{"formula": "rhombohedral Rb2Sr(SeO3)2", "sg": "R-3m", "xc": "r²SCAN", "hole effective mass in the ab plane [m_e]": 11, "hole eff. mass (c direction) [m_e]": 3.2}
{"formula": "Fe2Pd8Bi", "sg": "C2/m", "xc": "r²SCAN", "iron 3d density of states at the Fermi energy per eV per iron atom": 0.84, "palladium 4d density of states at the Fermi energy per eV per palladium atom": 0.31, "bismuth 6s density of states at the Fermi energy per eV per bismuth atom": 0.089, "bismuth 6p density of states at the Fermi energy per eV per bismuth atom": 0.40}
{"formula": "NaLi3Mg4F12", "sg": "Im-3", "xc": "r²SCAN", "average partial charge on sodium by Bader partitioning [e]": 0.92, "average partial charge on lithium by Bader partitioning [e]": 0.92, "average partial charge on magnesium by Bader partitioning [e]": 1.79, "average partial charge on fluorine by Bader partitioning [e]": -0.90}
{"formula": "monoclinic SmDyBr3", "sg": "C2/m", "xc": "r²SCAN+rVV10 shifted to the HSE06 gap", "index of refraction at 589 nm along a principal axis tilted 9° from a": 1.81, "refractive index approximately perpendicular to (001) at a wavelength of 589 nm": 2.78, "refractive index at 589 nm for light polarized along b": 2.39}
{"formula": "orthorhombic MgNiSi3", "sg": "Cmmm", "xc": "r²SCAN", "principal EFG component V_zz at the Mg site [×10²¹ V/m²]": 0.67, "η_Q(Mg)": 0.11, "magnitude of C_Q(Mg) [MHz]": 3.24, "highest nuclear quadrupole resonance frequency of magnesium [MHz]": 0.968, "principal EFG component V_zz at the Ni site [×10²¹ V/m²]": -2.60, "η_Q(Ni)": 0.04}
{"formula": "tetragonal Ir2InGa", "sg": "P4/mmm", "xc": "r²SCAN", "elastic constant C11 [GPa]": 368, "elastic constant C12 [GPa]": 118, "elastic constant C13 [GPa]": 176, "elastic constant C33 [GPa]": 291, "elastic constant C44 [GPa]": 79.9, "elastic constant C66 [GPa]": 73.9}
{"formula": "orthorhombic LiBiOS", "sg": "Pca2_1", "xc": "r²SCAN+rVV10 shifted to the HSE06 gap", "calculated onset–gap separation (E_onset − E_gap) [eV]": 0.02, "direct absorption onset at α = 10 μm⁻¹ [eV]": 1.86, "theoretical maximum power conversion efficiency of a 0.5 μm thick solar cell from direct absorption [%]": 32.6}
{"formula": "tetragonal YMnRuP2", "sg": "I-4m2", "xc": "r²SCAN", "heat of formation [eV/atom]": -1.01}
{"formula": "Ba3MgGe2O8", "sg": "P-3", "xc": "r²SCAN", "distance to the convex hull [meV atom⁻¹]": 6, "cohesion energy [eV/atom]": 5.42, "volumetric mass density [g/cm³]": 5.62}
{"formula": "monoclinic CaAg2Au", "sg": "P2_1/c", "xc": "r²SCAN", "avg. Bader vol. (Ca) [Å³]": 13.9, "avg. Bader vol. (Ag) [Å³]": 21.8, "avg. Bader vol. (Au) [Å³]": 26.9}
{"formula": "monoclinic Cu(BF4)2", "sg": "C2/m", "xc": "r²SCAN+U+rVV10", "magnitude of C_Q(B) [MHz]": 0.875, "highest nuclear quadrupole resonance frequency of boron [MHz]": 0.473}
{"formula": "orthorhombic YAuSe2", "sg": "Ama2", "xc": "r²SCAN", "heat of formation [eV/atom]": -1.32}
{"formula": "tetragonal SrNi4SbAs2", "sg": "P4/mmm", "xc": "r²SCAN", "imaginary part of the interband dielectric function at 0.5 eV": 40, "imaginary part of the interband dielectric function at 0.75 eV": 38, "imaginary part of the interband dielectric function at 1 eV": 39, "imaginary part of the interband dielectric function at 1.25 eV": 19, "imaginary part of the interband dielectric function at 1.5 eV": 16, "imaginary part of the interband dielectric function at 2 eV": 9.6}
{"formula": "monoclinic C10H8N6", "sg": "P2_1", "xc": "r²SCAN+rVV10", "bulk modulus B [GPa]": 16}
{"formula": "monoclinic Tl3Cr2USe6", "sg": "C2/m", "xc": "r²SCAN+rVV10", "resistivity–mean free path product along the worst axis [×10⁻¹⁶ Ω m²]": 86.0, "degree of spin polarization of the current [%]": 100}
{"formula": "Sc3Bi2Te", "sg": "C2/m", "xc": "r²SCAN+rVV10", "C_abs/V of a small sphere in water (400–700 nm) [μm²/μm³]": 12, "C_abs/V of a small sphere in water (700–1350 nm) [μm²/μm³]": 6.4}